Simulation summary

Ne–Pb pair (neutral atoms, isolated), zero of energy at infinitely separated atoms, lowest electronic state obtained | scalar-relativistic MP2 (remark: not checked against measurements) | two-body interaction energy at 0.35 Å separation 3438.6 eV | two-body interaction energy at 0.4 Å separation 2417.1 eV | two-body interaction energy at 0.45 Å separation 1741.6 eV | two-body interaction energy at 0.5 Å separation 1275.1 eV | two-body interaction energy at 0.6 Å separation 712.4 eV | two-body interaction energy at 0.7 Å separation 421.2 eV
decomposition of adsorbed Al(CH3)Cl2 to adsorbed AlCl2 and adsorbed CH3 on the Mo(321) surface | r2SCAN+rVV10//rev-vdW-DF2 (remark: this method puts whole depositions too far uphill) | ΔE_rxn (species adsorbed separately) -0.59 eV
amorphous Al2O3 bearing 7.2 fluorine atoms per square nanometer, surface Al atom (bonded to 2 O and F, and to C of the adsorbate; 0.9 Å below the adsorbate-free surface's top heavy atom) beside reacted AlMe3 (split into C2H6Al (on F) and CH3 (on Al)), at a coverage of 0.90/nm² | r2SCAN ΔSCF on r2SCAN+rVV10 geometries (remark: its lab check passed, but had no case like this; one small patch, and a learned potential made the glass; the surface is metastable, as it has a lower form; other products may be lower) | ΔBE(Al 2p3/2) vs. the substrate peak -0.46 eV | initial-state contribution to the substrate-referenced aluminum 2p3/2 binding-energy shift -0.70 eV | Al 2p3/2 XPS shift due to final-state effects, measured from the substrate's own peak 0.24 eV
polar orthorhombic (Pca21) ZrO2 with Ce on 6.25% of the cation sites, (111) film under +3% biaxial strain, one quasirandom Zr30Ce2O64 supercell, lowest of the unconstrained polarization-reversal paths found, 32 f.u. reversed | HSE06 on r2SCAN+rVV10 geometries (remark: not checked against measurements; its saddle is one of uniform reversal) | ferroelectric switching barrier 0.1 meV per formula unit
clean Cu(111), reaction Hf(NO3)4 → HfN4O12* (with its ring open), A = 0.88 nm², P = 10 Pa | transition-state theory on rev-vdW-DF2//r2SCAN+rVV10 (remark: this method missed its lab check on sticking probabilities; an upper limit; no saddle was found; the adsorbed molecule has a nearly broken bond) | log10 of the site-normalised net rate (s⁻¹) at 150 °C, parallel reactions not considered 4.1 | log10 of the site-normalised net rate (s⁻¹) at 250 °C, parallel reactions not considered 4.0 | log10 of the site-normalised net rate (s⁻¹) at 350 °C, parallel reactions not considered 4.0 | log10 of the site-normalised net rate (s⁻¹) at 450 °C, parallel reactions not considered 3.9
hydroxylated m-HfO2(-111) with terminal and bridging OH coverages of 2.3 and 2.3 nm⁻², As atom (bonded to 3 H, and to Hf of the surface) of intact adsorbed AsH3, at a coverage of 0.76/nm² | PBEsol ΔSCF on r2SCAN+rVV10 geometries (remark: its lab check passed, but had no case like this; its calibration, in a metal, may not carry over) | BE(As 3d5/2) relative to E_vac of the surface prior to adsorption (single-line experimental calibration) 48.02 eV
amorphous phase of InGaZnO4 (270 K/ps quench), In atom (bonded to 4 O and 1 H; to 5 O without the defect; 1.78 Å from the defect) at interstitial H (charge -1; as H on metal; nearest metals Zn at 1.7 Å, In at 1.8 Å, Ga at 2.5 Å, Zn at 3.3 Å and Zn at 3.3 Å) | LAK on r2SCAN geometries (remark: such values missed their lab check, which had only other elements; a learned potential made the glass; usually not the lowest form at this charge; the sign means little, as η is near 1) | quadrupole coupling constant C_Q of ¹¹⁵In -174 MHz
formation of Si(OH)2(SiH3)2 and GeH4 from H2O and Si(OH)(GeH3)(SiH3)2 in aqueous solution, 1 M undissociated species in pure water, implicit solvent only | PBE0-D3(BJ)/SMD//B3LYP-D4 (remark: checked against only a few measurements) | ΔG_rxn at 25 °C -65.1 kJ/mol